{"formula": "rhombohedral Zn₃Mg₂Se₄Te", "sg": "No. 160", "case": "-2.4% uniaxial strain along [1-100]", "xc": "r2SCAN+D3(BJ)", "atomic volume [Å³ per atom]": 24.7}
{"formula": "tetragonal francium lithium mercury sulfide (FrLiHgS₂)", "sg": "No. 119", "case": "+1.5% shear strain between [110] and [001]", "xc": "r2SCAN", "mean nearest-neighbour (NN) spacing [angstrom]": 2.802, "shortest Hg nearest-neighbour distance [angstrom]": 2.581, "maximum first-shell bond length around mercury [angstrom]": 2.581}
{"formula": "monoclinic Ag₄KCsRb₂S₄", "sg": "No. 12", "case": "+2% biaxial strain in the (100) plane", "xc": "evGW0@r2SCAN", "calculated minimum direct band gap [eV]": 1.305}
{"formula": "cubic intermetallic HfOsCoGa", "sg": "No. 216", "xc": "HSE06", "heat of formation [eV atom⁻¹]": -0.41}
{"formula": "In3AlSb3As", "sg": "Cm", "case": "-1.5% uniaxial strain along [100]", "xc": "PBEsol", "energy relative to the unstrained structure [meV per atom]": 1.339, "longitudinal stress in uniaxial tension (+) or compression (−) [GPa]": -0.916}
{"formula": "cubic intermetallic TiV₂Mo", "sg": "No. 225", "case": "on the lattice of TiNb2Mo", "xc": "OFR2", "remark": "doubtful", "calculated band gap [eV]": 0.00}
{"formula": "tetragonal zinc indium aluminum telluride (ZnInAlTe₄)", "sg": "No. 82", "xc": "HSE06", "calculated band gap [eV]": 1.93}
{"formula": "orthorhombic B₄P₃Sb", "sg": "No. 38", "case": "+0.75% uniaxial strain along [100]", "xc": "r2SCAN", "maximum first-shell bond length around boron [angstrom]": 2.190, "⟨ε⊥⟩ [%]": -0.091}
{"formula": "tetragonal magnesium rhodium nickel carbide (MgRh₂NiC)", "sg": "No. 123", "case": "-2.4% biaxial strain in the (110) plane, other dimensions held", "xc": "OFR2", "DOS near EF (about ±0.2 eV) [states/eV per atom]": 0.257, "energy relative to the unstrained structure [meV per atom]": 22.73, "average in-plane stress (tensile positive) [GPa]": -12.86}
{"formula": "orthorhombic AgCNS", "sg": "No. 58", "case": "-1.5% biaxial strain in the (001) plane", "xc": "MACE-MPA-0 (machine-learned potential)", "lowest optical phonon frequency at Γ (imaginary shown as negative) [cm-1]": 20.03}
{"formula": "cubic intermetallic NbMnRuIr", "sg": "No. 216", "case": "+1% biaxial strain in the (111) plane", "xc": "HSE06", "atomic volume [Å³ per atom]": 15.2}
{"formula": "Sn4TeSeS6", "sg": "R3m", "xc": "optPBE-vdW", "atomic volume [Å³ per atom]": 26.2}
{"formula": "tetragonal intermetallic Sc₃Ni₂Hg", "sg": "No. 123", "xc": "BLYP", "atomic volume [Å³ per atom]": 18.2}
{"formula": "tetragonal Ga₂Se₂Te", "sg": "No. 109", "case": "+4.5% biaxial strain in the (100) plane", "xc": "PBEsol", "remark": "without LO-TO splitting", "top zone-centre optical mode [cm-1]": 275}
{"formula": "triclinic BiTlNa₂I₄Br₂", "sg": "No. 1", "xc": "MACE-MPA-0+D3(BJ) (machine-learned potential)", "heat of formation [eV atom⁻¹]": -1.18}
{"formula": "tetragonal Ga₃AgAs₂Se₂", "sg": "No. 115", "xc": "r2SCAN0", "calculated band gap [eV]": 1.81}